Computed values

thermal TaSi2 ALD on TaSi2(10-12) with Si termination (TaCp(CO)4 precursor pulse, then SiH3CH3 co-reactant pulse), doses: 10 Pa for 2 s then 100 Pa for 10 s, with 5 s purges
functional: a mean-field microkinetic model on r²SCAN+rVV10//rev-vdW-DF2 (worse than guessing on published processes)
remark: this model missed its lab check; the model has no sink for the precursor's carbon, so any that stays limits growth; saturation is unsure, as dense layers rebuild the surface; no growth of TaSi2, with solid SiC favoured; that may be false, as this functional puts deposition too far uphill
net areal density of Si atoms added per cycle at 300 °C: 0.00 atoms/nm²
net areal density of Ta atoms added per cycle at 300 °C: 0.00 atoms/nm²
net areal density of Si atoms added per cycle at 400 °C: 0.00 atoms/nm²
net areal density of Ta atoms added per cycle at 400 °C: 0.00 atoms/nm²

an adlayer of atomic F on N/Ti-terminated TiN(100), 1.07 nm² cell
functional: r²SCAN+rVV10//rev-vdW-DF2
remark: not checked against measurements
ΔEf per adsorbate at 0.9 nm^-2 vs. F2(g), mean: -4.68 eV
ΔEf per adsorbate at 3.7 nm^-2 vs. F2(g), mean: -4.59 eV
ΔEf per adsorbate at 5.6 nm^-2 vs. F2(g), mean: -4.51 eV
ΔEf per adsorbate at 7.5 nm^-2 vs. F2(g), mean: -4.43 eV
ΔEf per adsorbate at 9.3 nm^-2 vs. F2(g), mean: -4.36 eV
ΔEf per adsorbate at 11.2 nm^-2 vs. F2(g), mean: -4.33 eV

dissociation of adsorbed NH2NH into adsorbed NHNH and H on Ir(111)
functional: rev-vdW-DF2
remark: not checked against measurements
ΔE of reaction with adsorbates at infinite separation: 0.25 eV

aqueous reaction with reactants H2O and SiCl(OH)2(NHSiH3) and products SiH3(NH2) and SiCl(OH)3, undissociated solutes at 1 mol L⁻¹ in pure water, no explicit solvent molecules
functional: r²SCAN-D4/SMD//B3LYP-D4
remark: checked against only a few measurements
free energy of reaction ΔGr (T = 25 °C): -37.3 kJ mol⁻¹

surface reaction NH3* + I* → NH2* + HI* on the Si-terminated NbSi2(10-12) surface
functional: RPBE//rev-vdW-DF2
remark: not checked against measurements
ΔE of reaction with adsorbates at infinite separation: 0.98 eV

NH2/NH-terminated a-Si3N4 (4.3 NH2 nm⁻², 4.3 NH nm⁻²), etch step (*N)2(*NH)Si(NH2) + H2O(g) → (*N)2(*NH)Si(OH) + NH3(g) (H2O replacing NH2), initial coordination shell of the reacting Si: 4 N at 1.71, 1.71, 1.81 and 1.85 Å, scissile bond 1.71 Å, supercell area 1.16 nm²
functional: RPBE//r²SCAN+rVV10
remark: not checked against measurements; its edge-sharing tetrahedra may be unusually reactive; one patch of a glass that a learned potential made; one site of one small amorphous model; other bonds change too; the surface is metastable, as it has a lower form
energy of the separated products relative to the separated reactants: -0.75 eV
energy of reaction from infinitely separated reactants to surface-bound products prior to desorption: -0.92 eV

Mg-substituted wurtzite ZnO (58.3% cation-site substitution), zero stress, one Mg28Zn20O48 SQS supercell, best unconstrained minimum-energy path found for switching 48 f.u.
functional: HSE06 on r²SCAN+rVV10 geometries
calculated VBM–CBM gap (at the transition state): 3.95 eV

polar orthorhombic (Pca21) ZrO2 with Sr on 3.12% of the cation sites and compensating vacancies on 1.56% of the O sites, (111) film at 0% biaxial strain, one quasi-random Zr31SrO63 cell, single domain, axis 1 the long one and 3 along the polarization as counted from fluorite
functional: r²SCAN+rVV10
remark: not checked against measurements
piezoelectric coefficient e33: -1.61 C m⁻²
piezoelectric coefficient e31: -1.49 C m⁻²
piezoelectric coefficient e32: -1.97 C m⁻²
piezoelectric coefficient e15: -0.25 C m⁻²
piezoelectric coefficient e24: 0.65 C m⁻²

third transition state in the aqueous cleavage of the Si-Ge bond of Si(GeH3)2F-GeH3 (a cluster model of SiGe) by water, 3 further explicit waters, in pure water, associative path; at this point: 2 H transfers
functional: ωB97M-V/SMD//B3LYP-D4
IAO net charge q(Si) of the central atom: 1.18 e
leaving Ge atom charge (IAO): -0.13 e

the reaction Ru(EtCp)(dmpd)* → Ru(EtCp)* + dmpd* on Ru(0001) precovered with 10.1 H per nm², 1.59 nm² cell, dmpd: 2,4-dimethylpentadienyl
functional: harmonic transition-state theory on optB88-vdW//rev-vdW-DF2
remark: the same calculation in rev-vdW-DF2 missed its lab check on clean surfaces' barriers; the search may have missed a lower arrangement of the layer; any barrier to entering the layer is left out; only an estimate, as no saddle converged; may be too fast, as any rise to the separated fragments isn't counted; further bonds break past the saddle
base-10 logarithm of the reaction probability per incident gas molecule at 300 °C, if not blocked by the layer: 0.0

wurtzite aluminium nitride (#186), V_{N}, total magnetic moment 1 μB for q = +2 and 0 μB for q = +1
functional: HSE06
(2+/+) thermodynamic transition level above the valence band edge: 0.94 eV
(2+/+) thermodynamic transition level below the conduction band edge: 4.66 eV

dried amorphous SiO2, with strained, exposed Si and 1.4 free OH per nm², reaction O-H* + AsH3 → O-AsH2* + H2, 1.45 nm² cell
functional: r²SCAN+rVV10
remark: this method missed its lab check on barriers; one patch of a glass that a learned potential made; the slab has a lower form
activation barrier from the adsorbed state: 2.56 eV
ΔE‡ relative to the separated reactants: 2.15 eV